transition state of the gas-phase ligand exchange Mo(CH2CHCH2)Cp(CO)2 + SiH2Cl2 → MoCpCl(CO)2 + SiH2ClCH2CHCH2, on the singlet potential energy surface by ωB97X-D3(BJ) -> breaking molybdenum–carbon bond distance 2.17 angstrom, Mayer bond index of the breaking Mo···C bond 1.51, breaking silicon–chlorine bond distance 2.72 angstrom, Mayer bond index of the breaking Si···Cl bond 0.33, length of the developing molybdenum–chlorine bond 3.37 angstrom, Mo–Cl Mayer bond order (forming bond) 0.20
gas-phase reaction MoO2Br2 + Si(CH3)(OSiH3)3 → MoO2(CH3)Br + SiBr(OSiH3)3, second reactant: a molecular model of a methyl; surface modeled: a low-k organosilicate by ωB97X-D3(BJ) -> length of the newly formed Mo–C bond in the first product 2.09 angstrom, Mayer bond order of the new Mo-C bond in the first product 1.07, Hirshfeld charge q(Mo) in the first product 0.86 e, r(Si–Br) for the bond formed in the second product 2.22 angstrom, second-product Mayer bond order for the newly created Si–Br bond 1.08, Hirshfeld charge of the reaction-site Si atom in the second product 0.55 e
the product complex of the gas-phase protolysis MoCp(CO)2(NO) + CH3OH → Mo(CH3O)(CO)2(NO) + CpH, singlet by ωB97X-D3(BJ) -> r_Mo–C (bond cleaved in the reaction) 2.49 angstrom, MBO of the Mo–C bond that breaks in the reaction 0.74, r_H–O (bond cleaved in the reaction) 4.93 angstrom, MBO of the H–O bond that breaks in the reaction 0.00, Mo-O bond distance (bond that forms during the reaction) 1.96 angstrom, Mayer bond order (MBO) of the Mo–O bond created during the reaction 0.71
gaseous Mo(CO)(PF3)⁺, sextet, cation of: carbonyl(trifluorophosphine)molybdenum by ωB97X-D3(BJ) (remark: a ground state's spin is unsure) -> Mo–C interatomic distance 2.261 angstrom, Mo–P interatomic distance 2.575 angstrom, angle C-Mo-P 179 °
an intermediate of the gas-phase ligand exchange MoCp(CO)2(NO) + AlH3 → MoH(CO)2(NO) + AlH2Cp, singlet, with both the old and the new bonds by ωB97X-D3(BJ) -> r_Mo–C (bond cleaved in the reaction) 2.59 angstrom, MBO of the Mo–C bond that breaks in the reaction 0.58, r_Al–H (bond cleaved in the reaction) 1.72 angstrom, MBO of the Al–H bond that breaks in the reaction 0.55, Mo-H bond distance (bond that forms during the reaction) 1.90 angstrom, Mayer bond order (MBO) of the Mo–H bond created during the reaction 0.38
gas-phase protolysis MoCp(CO)2(NO) + N2H4 → Mo(NH2NH)(CO)2(NO) + CpH by ωB97X-D3(BJ) -> distance between the Mo and C atoms of the reacting bond in the first reactant 2.34 angstrom, first-reactant Mayer bond order for the Mo–C bond that undergoes reaction 1.78, q_Hirshfeld(Mo) in the first reactant 0.36 e, d(H–N) of the reacting bond in the second reactant 1.02 angstrom, MBO(H–N) for the reacting bond in the second reactant 0.99
gaseous Mo(CO)5(PF3) by PBE0-D3(BJ) -> coordination bond length Mo-C, central atom to ligand 2.046 angstrom, coordination bond length Mo-P, central atom to ligand 2.369 angstrom, central Mo atomic charge from intrinsic atomic orbitals 0.07 e, QTAIM atomic charge q(Mo) at the central atom 1.22 e
gaseous Mo(CNMe), name: (methyl isocyanide)molybdenum by ωB97X-D3(BJ) (remark: a ground state's spin is unsure) -> distance from central Mo to ligand C 1.919 angstrom
gaseous Mo(CO)3, name: tricarbonylmolybdenum by ωB97X-D3(BJ) -> distance from central Mo to ligand C 1.908 angstrom, angle C-Mo-C 86 °
transition state of the gas-phase protolysis Mo(CH2CHCH2)Cp(CO)2 + N2H4 → Mo(CH2CHCH2)(NH2NH)(CO)2 + CpH, on the singlet potential energy surface by ωB97X-D3(BJ) -> breaking molybdenum–carbon bond distance 2.77 angstrom, Mayer bond index of the breaking Mo···C bond 0.53, breaking hydrogen–nitrogen bond distance 1.37 angstrom, Mayer bond index of the breaking H···N bond 0.30, length of the developing molybdenum–nitrogen bond 2.12 angstrom, Mo–N Mayer bond order (forming bond) 1.09
gaseous Mo(iPr)Cl5, name: pentachloro(isopropyl)molybdenum by ωB97X-D3(BJ) -> distance from central Mo to ligand C 2.243 angstrom, min. Mo-Cl distance (centre to ligand) 2.246 angstrom, center-to-ligand d_max(Mo–Cl) 2.358 angstrom, narrowest C–Mo–Cl angle 73 °, widest C–Mo–Cl angle 151 °, minimum bond angle θ(Cl–Mo–Cl) 79 °
transition state of the gas-phase ligand exchange Mo(CH2CHCH2)Cp(CO)2 + Zn(C2H5)2 → Mo(C2H5)Cp(CO)2 + Zn(CH2CHCH2)(C2H5), step 2 of the 2-step singlet mechanism by ωB97X-D3(BJ) -> r_Mo–C (bond cleaved in the reaction) 2.50 angstrom, MBO of the Mo–C bond that breaks in the reaction 0.73, r_Zn–C (bond cleaved in the reaction) 2.44 angstrom, MBO of the Zn–C bond that breaks in the reaction 0.22, Mo-C bond distance (bond that forms during the reaction) 2.36 angstrom, Mayer bond order (MBO) of the Mo–C bond created during the reaction 0.72
product complex of the gas-phase ligand exchange Mo(CH2CHCH2)Cp(CO)2 + BH3 → MoHCp(CO)2 + BH2CH2CHCH2, total electron spin 0 by ωB97X-D3(BJ) -> r_Mo–C (bond cleaved in the reaction) 3.55 angstrom, MBO of the Mo–C bond that breaks in the reaction 0.00, r_B–H (bond cleaved in the reaction) 1.35 angstrom, MBO of the B–H bond that breaks in the reaction 0.52, Mo-H bond distance (bond that forms during the reaction) 1.79 angstrom, Mayer bond order (MBO) of the Mo–H bond created during the reaction 0.41
transition state of the gas-phase protolysis MoH2Cp2 + HCl → MoH2CpCl + CpH, on the singlet potential energy surface by ωB97X-D3(BJ) -> breaking molybdenum–carbon bond distance 2.21 angstrom, Mayer bond index of the breaking Mo···C bond 2.48, breaking hydrogen–chlorine bond distance 2.27 angstrom, Mayer bond index of the breaking H···Cl bond 0.08, length of the developing molybdenum–chlorine bond 3.34 angstrom, Mo–Cl Mayer bond order (forming bond) 0.27
gaseous Mo(CO)(NO)⁺, triplet, cation of: carbonyl(nitrosyl)molybdenum by ωB97X-D3(BJ) -> Mo–C interatomic distance 2.077 angstrom, Mo–N interatomic distance 1.774 angstrom, angle C-Mo-N 87 °
gaseous Mo(CO)2(NH3)⁻, doublet, anion of: amminedicarbonylmolybdenum by ωB97X-D3(BJ) -> distance from central Mo to ligand C 1.863 angstrom, Mo–N interatomic distance 2.238 angstrom, angle C-Mo-C 83 °, angle C-Mo-N 94 °
gaseous Mo(C6H6), name: (benzene)molybdenum by ωB97X-D3(BJ) -> distance from central Mo to ligand C 2.156 angstrom
the transition state of the gas-phase protolysis MoH2Cp2 + HCOOH → MoH2(HCOO)Cp + CpH, singlet path by ωB97X-D3(BJ) -> breaking molybdenum–carbon bond distance 2.21 angstrom, Mayer bond index of the breaking Mo···C bond 2.48, breaking hydrogen–oxygen bond distance 1.98 angstrom, Mayer bond index of the breaking H···O bond 0.00, length of the developing molybdenum–oxygen bond 2.97 angstrom, Mo–O Mayer bond order (forming bond) 0.16
transition state of the gas-phase ligand exchange Mo(CH2CHCH2)Cp(CO)2 + BH3 → MoHCp(CO)2 + BH2CH2CHCH2, step 1 of the 2-step singlet mechanism by ωB97X-D3(BJ) -> r_Mo–C (bond cleaved in the reaction) 2.23 angstrom, MBO of the Mo–C bond that breaks in the reaction 1.52, r_B–H (bond cleaved in the reaction) 1.21 angstrom, MBO of the B–H bond that breaks in the reaction 0.84, Mo-H bond distance (bond that forms during the reaction) 2.59 angstrom, Mayer bond order (MBO) of the Mo–H bond created during the reaction 0.12
gas-phase ligand exchange Mo(CH2CHCH2)Cp(CO)2 + Al(CH3)3 → Mo(CH2CHCH2)(CH3)(CO)2 + Al(CH3)2Cp by ωB97X-D3(BJ) -> distance between the Mo and C atoms of the reacting bond in the first reactant 2.29 angstrom, first-reactant Mayer bond order for the Mo–C bond that undergoes reaction 1.94, q_Hirshfeld(Mo) in the first reactant 0.38 e, d(Al–C) of the reacting bond in the second reactant 1.96 angstrom, MBO(Al–C) for the reacting bond in the second reactant 1.05, q_Hirshfeld(Al) in reactant 2 0.59 e
gaseous Mo(nPr)Cl5 by PBE0-D3(BJ) -> coordination bond length Mo-C, central atom to ligand 2.209 angstrom, shortest Mo-Cl distance, centre to ligand 2.254 angstrom, longest center-to-ligand Mo-Cl distance 2.382 angstrom, central Mo atomic charge from intrinsic atomic orbitals 1.20 e, QTAIM atomic charge q(Mo) at the central atom 2.09 e
reactant complex of the gas-phase protolysis MoH2Cp2 + CH3OH → MoH2(CH3O)Cp + CpH, total electron spin 0 by ωB97X-D3(BJ) -> r_Mo–C (bond cleaved in the reaction) 2.23 angstrom, MBO of the Mo–C bond that breaks in the reaction 2.46, r_H–O (bond cleaved in the reaction) 0.97 angstrom, MBO of the H–O bond that breaks in the reaction 0.93, Mo-O bond distance (bond that forms during the reaction) 3.66 angstrom, Mayer bond order (MBO) of the Mo–O bond created during the reaction 0.00
gaseous Mo(CO)(PH3)⁻, doublet, rearranged, anion of: carbonyl(phosphine)molybdenum by ωB97X-D3(BJ) -> Mo–C interatomic distance 1.842 angstrom, Mo–P interatomic distance 2.305 angstrom
gaseous MoMeF5⁺, doublet, rearranged, cation of: pentafluoro(methyl)molybdenum by ωB97X-D3(BJ) -> Mo–C interatomic distance 3.378 angstrom, shortest Mo–F interatomic distance 1.772 angstrom